With r²SCAN+rVV10, we obtain for Pb₂Cu₃O₂(NO₃)₂(SeO₃)₂ [Cmc2₁] a hole mass (along a) of 5.4 m_e and a hole mass (along b) of 24 m_e. Calculations on Li₄As₂O₇ [P1̄] with DFT (r2SCAN) yield a hole mass (at 24° from [10−1]) of 3.4 m_e, a hole mass (at 20° from [110]) of 8.8 m_e and a hole mass (at 8° from [01−1]) of 29 m_e. Calculations on CsLiNpBr6 [P-31c] with r²SCAN+rVV10 yield a hole mass (in the ab plane) of 31 m_e. Calculations on PdSeO₄ [C2/c] with DFT (r2SCAN) yield a hole mass (along c) of 3.6 m_e, a hole mass (along b) of 6.8 m_e and a hole mass (normal to the bc plane) of 12 m_e. Calculations on K₆Po₂O [P3̄m1] with r²SCAN+rVV10 yield a hole mass (in the ab plane) of 3.2 m_e and a hole mass (along c) of 3.4 m_e. Calculations on RbCuPuS₃ [Cmcm] with r²SCAN+rVV10 yield a hole mass (along c) of 1.0 m_e, a hole mass (along a) of 5.3 m_e and a hole mass (along b) of 16 m_e. With DFT (r2SCAN), we obtain for RaTcH₉ [P6₃/mmc] a hole mass (in the ab plane) of 1.6 m_e and a hole mass (along c) of 1.1 m_e. Calculations on Rb6Cu2O5 [Cm] with DFT (r2SCAN) yield a hole mass (at 8° from [101]) of 6.8 m_e and a hole mass (at 10° from [10−1]) of 40 m_e. With r²SCAN+rVV10, we obtain for VTe₃ [P2₁/c] a hole mass (at 6° from c) of 5.2 m_e, a hole mass (along b) of 7.2 m_e and a hole mass (at 6° from the normal to the bc plane) of 15 m_e. Calculations on NaPb₂InCl₆ [R3] with r²SCAN+rVV10 yield a hole mass (in the ab plane) of 4.6 m_e and a hole mass (along c) of 2.0 m_e. Calculations on BaTiPoO6 [P-31c] with DFT (r2SCAN) yield a hole mass (in the ab plane) of 6.2 m_e and a hole mass (along c) of 5.0 m_e. With DFT (r2SCAN), we obtain for BaNb(BO₃)₂ [R3̄] a hole mass (in the ab plane) of 3.5 m_e. With r²SCAN+rVV10, we obtain for Cs₂ZnHfS₄ [Fddd] a hole mass (along a) of 1.2 m_e, a hole mass (along b) of 2.2 m_e and a hole mass (along c) of 40 m_e. With r²SCAN+rVV10, we obtain for Cs₂S [Pnma] a hole mass (along b) of 1.7 m_e, a hole mass (along c) of 2.0 m_e and a hole mass (along a) of 4.6 m_e. Calculations on NiF₃ [R3̄] with r²SCAN+U yield a hole mass (in the ab plane) of 8.3 m_e and a hole mass (along c) of 6.0 m_e. Calculations on Ba₃RhO₆ [C2/m] with DFT (r2SCAN) yield a hole mass (at 5° from the normal to the bc plane) of 2.3 m_e, a hole mass (at 5° from c) of 2.7 m_e and a hole mass (along b) of 3.6 m_e.